Calculated properties

- clean (001) surface of silicon with 2×1 periodicity, reaction PH3(g) → PH2* + H* (dissociative adsorption; PH2 goes to the Si atom and H to the Ge atom) at the two atoms of one dimer (bare Si and bare Ge), surface cell area 2.36 nm²: transition-state theory on RPBE//r2SCAN+rVV10 (remark: r2SCAN+rVV10 missed its lab check on barriers) log10 of the rate of crossing the barrier in s⁻¹ (from the gas at 1 Torr, per free site, 400 °C) 1.0, log10 of the rate of crossing the barrier in s⁻¹ (from the gas at 1 Torr, per free site, 600 °C) 1.3, log10 of the rate of crossing the barrier in s⁻¹ (from the gas at 1 Torr, per free site, 800 °C) 1.5, log10 of the rate of crossing the barrier in s⁻¹ (from the gas at 1 Torr, per free site, 1000 °C) 1.7, log10 of the rate constant of crossing the barrier in s⁻¹ (from the adsorbed state, 400 °C) 6.7, log10 of the rate constant of crossing the barrier in s⁻¹ (from the adsorbed state, 600 °C) 8.0
- (010)-oriented YF3 surface, ligand transfer F* + Hhfac → hfac* + HF, which hands hfac to a top Y atom (originally bonded to 8 F), surface unit cell of 1.66 nm²: transition-state theory on RPBE//r2SCAN+rVV10 (remark: r2SCAN+rVV10 missed its lab check on barriers; the products lie above the transition state) log10 of the rate of crossing the barrier in s⁻¹ (from the gas at 1 Torr, per free site, 150 °C) -13.3, log10 of the rate of crossing the barrier in s⁻¹ (from the gas at 1 Torr, per free site, 250 °C) -10.8, log10 of the rate of crossing the barrier in s⁻¹ (from the gas at 1 Torr, per free site, 350 °C) -9.1
- dimer-reconstructed Si(100)-(2×1) surface with each dimer atom capped by one F, etch step F2(g) → F (on a further Si and a further Si) + F (on a further Si), with the surface's Si-Si parted (the first reaction of F2 near the Ge-Si back bond of (*Si)GeF3; once the site has reacted with 2 F2; Ge in place of the reacting Si atom), surface unit cell of 1.18 nm²: transition-state theory on r2SCAN+rVV10 (remark: this method missed its lab check on barriers; another bond may react more easily; the saddle may be that of another motion) log10 of the rate of crossing the barrier in s⁻¹ (from the gas at 1 Torr, per free site, 25 °C) 4.7, log10 of the rate of crossing the barrier in s⁻¹ (from the gas at 1 Torr, per free site, 250 °C) 4.1, log10 of the rate of crossing the barrier in s⁻¹ (from the gas at 1 Torr, per free site, 600 °C) 3.9, log10 of the rate constant of crossing the barrier in s⁻¹ (from the adsorbed state, 25 °C) 11.4, log10 of the rate constant of crossing the barrier in s⁻¹ (from the adsorbed state, 250 °C) 11.7
- a-SiO2 with 4.1 F atoms/nm², etch step (*O)2SiF2 + CH3F(g) → (*O)SiF3 + *OCH3 (CH3F breaking the Si-O back bond), cleavage of the 1.61 Å bond of the Si initially coordinated by F at 1.56 and 1.58 Å and O at 1.60 and 1.61 Å, cell area 1.45 nm²: transition-state theory on RPBE//r2SCAN+rVV10 (remark: r2SCAN+rVV10 missed its lab check on barriers; one patch of a glass that a learned potential made; one site of one small amorphous model; the surface is metastable, as it has a lower form) log10 of the rate of crossing the barrier in s⁻¹ (from the gas at 1 Torr, per free site, 25 °C) -45.8, log10 of the rate of crossing the barrier in s⁻¹ (from the gas at 1 Torr, per free site, 250 °C) -25.3, log10 of the rate of crossing the barrier in s⁻¹ (from the gas at 1 Torr, per free site, 600 °C) -14.1
- Cl-passivated Ge(110), reaction GeH4(g) + Cl* → H* + GeH3Cl(g) (exchange with a surface group; the two bonds swap partners) at a surface Ge atom, surface cell area 1.36 nm²: transition-state theory on RPBE//r2SCAN+rVV10 (remark: not checked against measurements; includes the strain of a crowded layer) log10 of the rate of crossing the barrier in s⁻¹ (from the gas at 1 Torr, per free site, 300 °C) -18.8, log10 of the rate of crossing the barrier in s⁻¹ (from the gas at 1 Torr, per free site, 400 °C) -15.6, log10 of the rate of crossing the barrier in s⁻¹ (from the gas at 1 Torr, per free site, 500 °C) -13.1
- β-Si3N4(0001) slab with 6.0 NH2 and 6.0 NH surface sites per nm², reaction N-H* + SiHCl3 → N-SiCl3* + H2 (first ligand exchange), 1.50 nm² surface cell: transition-state theory on HSE06-D3(BJ)//r2SCAN+rVV10 (remark: r2SCAN+rVV10 missed its lab check on barriers) log10 of the rate of crossing the barrier in s⁻¹ (from the gas at 1 Torr, per free site, 100 °C) -6.4, log10 of the rate of crossing the barrier in s⁻¹ (from the gas at 1 Torr, per free site, 200 °C) -5.0, log10 of the rate of crossing the barrier in s⁻¹ (from the gas at 1 Torr, per free site, 300 °C) -4.1, log10 of the rate of crossing the barrier in s⁻¹ (from the gas at 1 Torr, per free site, 400 °C) -3.4, log10 of the rate constant of crossing the barrier in s⁻¹ (from the adsorbed state, 100 °C) -3.8, log10 of the rate constant of crossing the barrier in s⁻¹ (from the adsorbed state, 200 °C) -0.5
- monoclinic HfO2(-111) ALD starting surface with 2.3 terminal hydroxyls and 2.3 bridging hydroxyls (OH) per nm², reaction O-Hf(C5H5)(NMe2)2* + O3 → O-Hf(NMe2)2(C5H5O3)* (oxidant's insertion; following O-H* + HfCp(NMe2)3 → O-Hf(C5H5)(NMe2)2* + HNMe2; the grafted Hf is bonded to two O of the surface), surface cell area 1.31 nm²: transition-state theory on HSE06-D3(BJ)//r2SCAN+rVV10 (remark: not checked against measurements; a barrierless path may exist; one determinant describes ozone poorly) log10 of the rate of crossing the barrier in s⁻¹ (from the gas at 1 Torr, per free site, 100 °C) -3.9, log10 of the rate of crossing the barrier in s⁻¹ (from the gas at 1 Torr, per free site, 200 °C) -2.7, log10 of the rate of crossing the barrier in s⁻¹ (from the gas at 1 Torr, per free site, 300 °C) -1.9, log10 of the rate of crossing the barrier in s⁻¹ (from the gas at 1 Torr, per free site, 400 °C) -1.3
- H-covered GaN(0001), reaction CH3(g) + H* → CH4(g) (abstraction by a radical) at a surface Ga atom, H on three top atoms in four, 1.05 nm² cell: transition-state theory on r2SCAN+rVV10 (remark: this method missed its lab check on barriers) log10 of the rate of crossing the barrier in s⁻¹ (from the gas at 1 Torr, per free site, 700 °C) 2.9, log10 of the rate of crossing the barrier in s⁻¹ (from the gas at 1 Torr, per free site, 900 °C) 2.9, log10 of the rate of crossing the barrier in s⁻¹ (from the gas at 1 Torr, per free site, 1100 °C) 3.0, log10 of the rate constant of crossing the barrier in s⁻¹ (from the adsorbed state, 700 °C) 8.8, log10 of the rate constant of crossing the barrier in s⁻¹ (from the adsorbed state, 900 °C) 9.5, log10 of the rate constant of crossing the barrier in s⁻¹ (from the adsorbed state, 1100 °C) 10.0